- AgSr2Si (space group Amm2, no. 38): r2SCAN meta-GGA calculated density 4.275 g/cc, mean distance to the closest neighbouring atom 2.886 Å, lattice parameter a 4.618 Å, cell parameter along the b axis 4.820 Å, lattice constant c 10.86 Å, avg. NN distance at the Ag site (2 neighbors) 2.567 Å
- IrCo3Sc2 (space group R-3m, no. 166): r2SCAN meta-GGA (remark: doubtful: a missing or small moment may come from starting with too little spin, or none) calculated density 9.147 g/cc, mean distance to the closest neighbouring atom 2.570 Å, lattice parameter a 4.830 Å, lattice constant c 12.37 Å, mean bond length at the Co site for 6-fold coordination 2.440 Å
- Nb2WAl3 (space group R-3m): r2SCAN meta-GGA calculated density 7.696 g/cc, mean distance to the closest neighbouring atom 2.719 Å, lattice parameter a 5.130 Å, lattice constant c 12.80 Å, avg. NN distance at the Nb site (16 neighbors) 3.060 Å
- V3Nb3C2N4 (space group P3m1, no. 156): r2SCAN meta-GGA calculated density 7.140 g/cc, mean distance to the closest neighbouring atom 2.102 Å, lattice parameter a 3.047 Å, lattice constant c 14.80 Å, avg. NN distance at the Nb site (6 neighbors) 2.196 Å
- InBaP (space group P3m1, no. 156): r2SCAN meta-GGA calculated density 4.980 g/cc, mean distance to the closest neighbouring atom 2.904 Å, lattice parameter a 4.338 Å, lattice constant c 5.793 Å, avg. NN distance at the Ba site (3 neighbors) 3.156 Å
- LiSeS7 (space group Cm, no. 8): rVV10 calculated density 2.615 g/cc, mean distance to the closest neighbouring atom 2.026 Å, lattice parameter a 10.46 Å, cell parameter along the b axis 7.784 Å, lattice constant c 5.289 Å, lattice parameter β (conventional cell) 113.7 deg
- SnNi2Zr (space group P6_3/mmc, no. 194): r2SCAN meta-GGA calculated density 8.578 g/cc, mean distance to the closest neighbouring atom 2.611 Å, lattice parameter a 4.247 Å, lattice constant c 8.113 Å, avg. NN distance at the Sn site (6 neighbors) 2.560 Å [experiment: SnNi2Zr (MnCu2Al type (Heusler), Fm-3m): density 8.82 g/cm³ (X-ray density, X-ray powder diffraction)]
- SnNi10Sb (space group C2/m, no. 12): r2SCAN meta-GGA calculated density 9.690 g/cc, mean distance to the closest neighbouring atom 2.487 Å, lattice parameter a 7.356 Å, cell parameter along the b axis 7.291 Å, lattice constant c 5.597 Å, lattice parameter β (conventional cell) 109.2 deg
- GaAlNAs (space group P-4m2): r2SCAN meta-GGA calculated density 4.807 g/cc, mean distance to the closest neighbouring atom 2.106 Å, lattice parameter a 3.570 Å, lattice constant c 10.06 Å, avg. NN distance at the As site (4 neighbors) 2.363 Å
- Bi3SbTe6 (space group Cm): r2SCAN+D3(BJ) calculated density 7.220 g/cc, mean distance to the closest neighbouring atom 3.062 Å, lattice parameter a 21.47 Å, cell parameter along the b axis 4.345 Å, lattice constant c 7.519 Å, lattice parameter β (conventional cell) 96.70 deg
- SnGa4Ge3Se4 (space group Cm, no. 8): rVV10 calculated density 4.859 g/cc, mean distance to the closest neighbouring atom 2.517 Å, lattice parameter a 22.71 Å, cell parameter along the b axis 4.028 Å, lattice constant c 6.996 Å, lattice parameter β (conventional cell) 95.75 deg
- SnPt2 (space group I4/mmm, no. 139): r2SCAN meta-GGA calculated density 14.61 g/cc, mean distance to the closest neighbouring atom 2.706 Å, lattice parameter a 3.957 Å, lattice constant c 7.385 Å, avg. NN distance at the Sn site (8 neighbors) 2.706 Å
- GaCd2CuS4 (space group I-4, no. 82): r2SCAN meta-GGA calculated density 4.647 g/cc, mean distance to the closest neighbouring atom 2.359 Å, lattice parameter a 5.622 Å, lattice constant c 10.99 Å, avg. NN distance at the Cd site (4 neighbors) 2.545 Å
- Cr6S (space group P-31m): r2SCAN meta-GGA calculated density 6.713 g/cc, mean distance to the closest neighbouring atom 2.144 Å, lattice parameter a 4.634 Å, avg. NN distance at the S site (6 neighbors) 2.144 Å
- ordered Mg0.5Hg0.5Se (space group Pmn2_1, no. 31): HSE06 hybrid DFT calculated density 6.176 g/cc, mean distance to the closest neighbouring atom 2.563 Å, lattice parameter a 3.952 Å, cell parameter along the b axis 8.116 Å, lattice constant c 6.419 Å, avg. NN distance at the Hg site (4 neighbors) 2.734 Å
- AgSc2P2O (space group C2/m, no. 12): r2SCAN meta-GGA calculated density 4.684 g/cc, mean distance to the closest neighbouring atom 2.228 Å, lattice parameter a 14.23 Å, cell parameter along the b axis 3.857 Å, lattice constant c 9.786 Å, lattice parameter β (conventional cell) 133.3 deg